We ran r2SCAN meta-GGA on tetragonal Ru2LaB2 in I4/mmm, #139 and found that its occupation n_2p per B atom is 2.3 and its occupied B 2p band centre relative to EF is -3.43 eV.
We ran r2SCAN meta-GGA on NbV2Ir in P42/mmc and found that its volume is 14.8 Å3/atom.
We ran r2SCAN meta-GGA on monoclinic In14Ru5Y16 in P2/m, #10 and found that its electronic density of states at the Fermi level N(EF) is 0.58 per eV per atom.
When Ti2PdCu3Al2 in P-4m2 is calculated with r2SCAN meta-GGA, the rigidity modulus is 58.1 GPa, the Young's modulus is 155 GPa, the Poisson coefficient is 0.33, the density is 6.72 g/cm^3, the bulk modulus B is 155 GPa and the universal elastic anisotropy index is 3.3.